Simulation summary

At the HSE06 + spin-orbit coupling level, electrons in MgC2S2O6F6 in R-3 shows a peak τ-scaled power factor σS²/τ at 300 K of 4.6 ×10¹⁰ W/(m K² s), a peak τ-scaled power factor σS²/τ at 600 K of 11 ×10¹⁰ W/(m K² s) and a peak τ-scaled power factor σS²/τ at 900 K of 17 ×10¹⁰ W/(m K² s).